DFT results

r2SCAN+rVV10 run on NpBrCl4 (space group P-1) finished: local magnetic moment on Np = 2.17 Bohr magnetons, local magnetic moment on Br = -0.08 Bohr magnetons
r2SCAN+U run on NaMoF6 (sodium molybdenum fluoride) (space group C2/m) finished: local magnetic moment on Mo = 0.53 Bohr magnetons
DFT-r2SCAN run on Ca2Cu(PO4)2 (space group P-1) finished: local magnetic moment on Cu = 0.70 Bohr magnetons
r2SCAN+rVV10 run on CmTc2O8 (space group P-3m1) finished: Cm magnetic moment = 6.37 Bohr magnetons, local magnetic moment on Tc = 0.23 Bohr magnetons
DFT-r2SCAN run on ordered Rb0.5Na0.5N2 (space group I41/amd) finished: local magnetic moment on N = 0.13 Bohr magnetons
r2SCAN+U run on HgPu2F7 (mercury plutonium fluoride) (space group P-1) finished: local magnetic moment on Pu = 4.00 Bohr magnetons
DFT-r2SCAN run on Ca2HfRuO6 (calcium hafnium ruthenium oxide) (space group P21/c) finished: local magnetic moment on Ru = 1.16 Bohr magnetons
DFT-r2SCAN run on RhPd6Ag (space group P4/mmm) finished: local magnetic moment on Rh = 1.34 Bohr magnetons
r2SCAN+U run on SrCdMnF6 (space group P42nm) finished: local magnetic moment on Mn = 4.28 Bohr magnetons
DFT-r2SCAN run on AgCr2S4 (silver chromium sulfide) (space group P2/m) finished: local magnetic moment on Ag = -0.07 Bohr magnetons
r2SCAN+rVV10 run on AmO2(H2AsO4)2·H2O (space group C2/c) finished: local magnetic moment on Am = 2.55 Bohr magnetons
r2SCAN+U+rVV10 run on BaMnCl6 (barium manganese chloride) (space group C2/c) finished: local magnetic moment on Mn = 3.15 Bohr magnetons
r2SCAN+rVV10 run on Ba8AgO2 (barium silver oxide) (space group C2/c) finished: local magnetic moment on Ag = -0.04 Bohr magnetons
DFT-r2SCAN run on LiTl2IrO6 (lithium thallium iridium oxide) (space group C2/m) finished: local magnetic moment on Ir = 0.80 Bohr magnetons
r2SCAN+rVV10 run on Li2PbNpBr8 (lithium lead neptunium bromide) (space group P-1) finished: local magnetic moment on Np = 2.97 Bohr magnetons
r2SCAN+rVV10 run on La4GaBiO (lanthanum gallium bismuth oxide) (space group Cmcm) finished: local magnetic moment on Ga = -0.07 Bohr magnetons
r2SCAN+U run on AgCrNpO6 (silver chromium neptunium oxide) (space group P-31c) finished: local magnetic moment on Ag = -0.41 Bohr magnetons, local magnetic moment on Cr = 1.75 Bohr magnetons, local magnetic moment on Np = 1.16 Bohr magnetons, local magnetic moment on O = -0.19 Bohr magnetons
r2SCAN+U run on Li6MnV3(PO4)6 (space group P1) finished: local magnetic moment on Mn = 4.24 Bohr magnetons
r2SCAN+U run on Tl2PuO2Cl4 (space group C2/m) finished: local magnetic moment on Pu = 1.63 Bohr magnetons, local magnetic moment on O = -0.11 Bohr magnetons
DFT-r2SCAN run on CsAg2HgF8 (space group P-1) finished: local magnetic moment on Ag = 0.27 Bohr magnetons
DFT-r2SCAN run on TaNi7Pt4 intermetallic (space group P-1) finished: local magnetic moment on Ta = -0.11 Bohr magnetons
DFT-r2SCAN run on Y3GeC (space group Pnma) finished: local magnetic moment on Ge = -0.04 Bohr magnetons, local magnetic moment on C = -0.07 Bohr magnetons
DFT-r2SCAN run on V2Fe2Co intermetallic (space group Cmc21) finished: local magnetic moment on Co = 1.31 Bohr magnetons
DFT-r2SCAN run on TaMo3Fe8 intermetallic (space group P3m1) finished: local magnetic moment on Ta = -0.24 Bohr magnetons
DFT-r2SCAN run on Cs2LiCuF6 (space group P-3m1) finished: local magnetic moment on Cu = 1.19 Bohr magnetons, local magnetic moment on F = 0.13 Bohr magnetons
r2SCAN+rVV10 run on C32H28CuN4O8 (space group P-1) finished: local magnetic moment on Cu = 0.67 Bohr magnetons
DFT-r2SCAN run on MoFe3Ni12 intermetallic (space group P4/mmm) finished: local magnetic moment on Mo = 0.32 Bohr magnetons
r2SCAN+rVV10 run on K2InNpBr8 (potassium indium neptunium bromide) (space group P2/m) finished: local magnetic moment on Np = 3.73 Bohr magnetons
DFT-r2SCAN run on Co2NiPt6 (space group Fmmm) finished: local magnetic moment on Co = 2.28 Bohr magnetons, local magnetic moment on Ni = 1.04 Bohr magnetons
DFT-r2SCAN run on GdGaGe2O7 (space group P21/c) finished: local magnetic moment on Gd = 6.87 Bohr magnetons
r2SCAN+rVV10 run on EuYAgTe3 (europium yttrium silver telluride) (space group Cmcm) finished: local magnetic moment on Eu = 6.92 Bohr magnetons
DFT-r2SCAN run on Ti2Mn2Fe2GaAl (space group P-4m2) finished: local magnetic moment on Mn = 3.29 Bohr magnetons, local magnetic moment on Fe = 2.38 Bohr magnetons, local magnetic moment on Ga = -0.06 Bohr magnetons, local magnetic moment on Al = -0.08 Bohr magnetons